crystal  space group  system  method  remark  result
amorphous SiO₂ containing 1.4 free OH per nm²  -  reaction Si(SCH3)2* + CH3SH(g) → Si(SCH3)3* + H* (on O) at a top Si atom (originally bonded to 4 O), 1.45 nm² slab cell  HSE06-D3(BJ)//r²SCAN+rVV10  not checked against measurements; a state is an ion pair, not a neutral adsorbed molecule; a state may be metastable; another Si also takes a fifth neighbour, which the equation doesn't show; one patch of a glass that a learned potential made; the site is in a strained three-membered ring; the surface is metastable, as it has a lower form  ΔE of ligand uptake -0.53 eV
InGaZnO₄ (amorphous, low density, 5.24 g/cm³)  -  In atom (with a share of the trapped electrons; neighbours O at 2.12, 2.12, 2.16 and 2.50 Å; nearest metal Zn at 2.69 Å; 1.7 Å from the defect) at an O vacancy with one H 2.5 Å away (charge -1; as H on metal; the missing O was bonded to 2 In and 2 Zn; the metals nearest to the vacant site are In at 1.7 Å, Zn at 1.8 Å, In at 2.1 Å, Zn at 2.3 Å and Ga at 3.4 Å)  r²SCAN  not checked against measurements; a learned potential made the glass; it may ionize in a larger cell; metals trap two of the electrons, and in HSE06 such forms are almost never as stable as charge +1; without the cell's charged background, about 0.2 eV higher per unit of positive charge; with the core hole its sign may differ  initial-state In 1s core-level binding energy shift relative to the In average in the defect-free film -0.23 eV; change in the atom's initial-state In 1s binding energy on introducing the defect 0.13 eV
initially bare Si(111), with adatoms and rest atoms (2×2), after adsorbing 3.9 HBr per nm²  -  reaction HBr(g) → HBr(surface, split or whole), 1.53 nm² cell  rev-vdW-DF2//r²SCAN+rVV10  r2SCAN+rVV10 missed its lab check on metals; a rebuilt layer, which a real surface needn't reach  mean energy change of the reaction on going from zero to this coverage -2.59 eV; interval-averaged reaction energy (coverage from 2.0/nm² to the current coverage) -2.49 eV
Mg-substituted polar orthorhombic HfO₂ with Mg on 6.25% of cation sites and 3.12% of the O sites vacant to compensate it  -  (111) film, +2% biaxial strain, Hf₃₀Mg₂O₆₂ SQS cell, homogeneous polarization switching via the tetragonal phase  DFT-LDA  the same calculation in r2SCAN+rVV10 missed its lab check; the tetragonal structure is distorted; real films switch at far lower fields  intrinsic coercive field from max. dE/dP along the path, forward switching 10.8 MV/cm; intrinsic coercive field for backward switching, from the steepest slope of the energy path 10.2 MV/cm
hafnium zirconium oxide HfZrO₄  P2₁, no. 4  Pd atom occupying a Zr lattice site (PdZr), ordered phase of the alloy  G₀W₀@r²SCAN + r²SCAN relaxation energies  less sure for a partly filled d or f shell; the host's gap may be too narrow; not converged with the cell's size; not checked against measurements  (2+/0) charge transition level above the VBM 0.69 eV; (0/-) charge transition level above the VBM 2.06 eV; (-/2-) charge transition level above the VBM 2.82 eV; (2-/3-) charge transition level above the VBM 3.82 eV; (3-/4-) charge transition level above the VBM 4.29 eV
bare (111) facet of bixbyite-structured Sc₂O₃  -  reaction Sc(OCH3)2* + CH3OH(g) → Sc(OCH3)3* + H* (on O) at a top Sc atom (originally bonded to 5 O), 1.67 nm² slab cell  r²SCAN+rVV10  not checked against measurements; a state may be metastable  ΔE of ligand uptake -1.26 eV
gas-phase dissociative ionization e⁻ + BMe3(PMe3) → BMe3⁺ + PMe3 + 2 e⁻  -  -  PBE0-D3(BJ)//ωB97X-D3(BJ)  not checked against measurements  thermodynamic threshold (T = 0 K) 10.44 eV
amorphous Ga-Zn oxide (Ga:Zn = 1:5)  -  Zn atom (bonded to 3 O and 1 H; to 4 O without the defect; 1.76 Å from the defect) at an O vacancy holding two H (charge +2; as one H on metal and a hydroxyl; the missing O was bonded to 4 Zn; nearest metals Zn at 1.9 Å, Zn at 1.9 Å, Zn at 2.3 Å, Zn at 2.9 Å and Zn at 3.1 Å)  LAK on r²SCAN geometries  such values missed their lab check; a learned potential made the glass  ⁶⁷Zn quadrupolar coupling constant C_Q -23.6 MHz
zirconium carbide ZrC  Fm-3m, no. 225  Mg diffusing by the vacancy mechanism, Zr-site substitutional–vacancy pair, vacancy also on the Zr site  r²SCAN  -  QTAIM (Bader) net atomic charge of Mg at the saddle point 1.65 e; m_Mg at the TS 0 μ_B; transition-state relaxation volume 8.4 Å3; closest Mg-C contact in the saddle-point configuration 2.04 Å
gas-phase dissociative electron attachment e⁻ + PdCp2 → PdCp⁻ (rearranged) + Cp  -  -  ωB97M-V//ωB97X-D3(BJ)  not checked against measurements; a ground state's spin is unsure  thermodynamic threshold (T = 0 K) 1.11 eV
bixbyite In₂O₃  Ia-3, no. 206  Se atom occupying an O lattice site (SeO), total magnetic moment 0 μB for q = +2 and 1 μB for q = +1  DD-r²SCAN  one charge is never the lowest (negative U); the host also self-traps holes; from an extrapolated curve; such barriers missed their lab check, and real ones can be far lower  Marcus barrier height for hole trapping at the defect with charge +1 0.05 eV
BiSbTe3  P2/m  S on Te's site, an ordered alloy, on the 2n site with 1 Sb + 2 Bi neighbours at a mean 3.04 Å  HSE  -  closest sulfur–antimony distance, charge state 0 2.58 Å; S displacement from the ideal lattice site, charge state 0 0.47 Å
wurtzite AlN  P63mc  Mg on Al's site next to Mg on Al's site, charge -1, spin 1/2, about Cs symmetry, nucleus: N with 2 Al at 1.86 Å and 2 Mg at 2.07 to 2.14 Å, with the most spin  HSE  -  ¹⁴N principal hyperfine coupling constant (smallest in magnitude) -17.2 MHz; intermediate-magnitude principal value of the ¹⁴N hyperfine tensor -17.7 MHz; largest-magnitude principal value of the ¹⁴N hyperfine tensor 82.0 MHz; part of the ¹⁴N hyperfine constant a_iso due to core-electron spin polarization -32.8 MHz
single B atom adsorbed on Au(111)  -  -  GGA-PBEsol  not checked against measurements  energy of adsorption from the free atom (negative for stable adsorption) -5.128 eV
the aqueous conversion of [Au(C2H6NO)(H2O)2]²⁺ (square planar, singlet, ligand bound by 1 alcohol O and 1 amine N) to [Au(C2H7NO)(OH)(H2O)2]²⁺ (square planar, singlet, ligand bound by 1 amine N, protonated at alcohol O)  -  balanced by liquid water; ligand, in any protonation state: ethanolamine  PBE0-D3(BJ)/SMD//B3LYP-D4 with no outer waters  not checked against measurements  standard Gibbs energy difference (products − reactants) at 25 °C 7.5 kJ/mol
amorphous InZnO_x (In/Zn = 1/1)  -  Zn atom (bonded to 4 O; 3.87 Å from the defect) at an O vacancy holding two H (charge +2; as one H on metal and a hydroxyl; the missing O was bonded to 3 In; nearest metals In at 1.9 Å, In at 2.3 Å, In at 2.7 Å, Zn at 3.3 Å and Zn at 3.4 Å)  r²SCAN  not checked against measurements; a learned potential made the glass; includes a lasting rearrangement of the glass; without the cell's charged background, about 0.2 eV higher per unit of positive charge; with the core hole its sign may differ  initial-state Zn 1s core-level binding energy shift relative to the Zn average in the defect-free film -0.47 eV; change in the atom's initial-state Zn 1s binding energy on introducing the defect -0.04 eV